First-principles data

At the PBE level, trigonal MoSiC₂ (P3m1, No. 156) shows a mean atomic volume of 11.7 A^3/atom. According to PBE+D3(BJ), orthorhombic ZnSn₃O₄ (Fmm2, No. 42) has a mean atomic volume of 17.1 A^3/atom. According to PET-MAD-S 1.6 (machine-learned potential), double perovskite Cs2AgInBr6 (Fm-3m) (at 4.5 GPa) has a mean atomic volume of 29.8 A^3/atom. At the PBE level, rhombohedral ordered Ge₀.₆Si₀.₄ (R3m, No. 160) shows a mean atomic volume of 22.3 A^3/atom.